DFT results

ordered Mg0.5Zn0.5O (Cm), uniaxial strain ∥ [001]: +1.5%
functional: rigid-ion Morse (force field)
atomic volume: 12 Å³ per atom